LaF3(0001), ligand transfer F* + Si(CH3)4 → CH3* + SiF(CH3)3, which hands CH3 to a top La atom (originally bonded to 9 F), 1.33 nm² cell by r2SCAN+rVV10 (remark: other bonds change too) -> r(C–La) for the newly formed bond, product 2.76 Å